Simulation summary

wurtzite aluminium nitride (space group P6<sub>3</sub>mc, no. 186), pair made of substitutional B on the Al site and substitutional Be on the Al site, defect charge 0, electron spin 1/2, point symmetry ~C1; DD-PBE0 on HSE06 geometries; net spin on all the Al atoms 0.01 electrons; net spin on all the B atoms -0.01 electrons; net spin on all the Be atoms 0.01 electrons; net spin on all the N atoms 0.99 electrons
sapphire (aluminium oxide), substitutional Pt on the Al site, charge state -1, total spin 1, approximate point group C3; DD-PBE0 on HSE06 geometries; net spin on all the Al atoms 0.00 electrons; net spin on all the O atoms 0.61 electrons; net spin on all the Pt atoms 1.39 electrons